At the r2SCAN+rVV10 level, NaAg5Br8 (sodium silver bromide) (space group I-4) shows a wavelength of the dip in reflectivity of 650 nm and a reflectivity at the dip of 3 %.
At the r²SCAN level, intermetallic Hf2ZrZn (space group P4mm) shows a wavelength of the dip in reflectivity of 450 nm and a reflectivity at the dip of 43 %.
At the r²SCAN level, intermetallic LaMg5Rh2 (space group Immm) shows a wavelength of the dip in reflectivity of 420 nm and a reflectivity at the dip of 52 %.
At the r²SCAN level, intermetallic Hf5Ti (space group P-62m) shows a wavelength of the dip in reflectivity of 670 nm and a reflectivity at the dip of 55 %.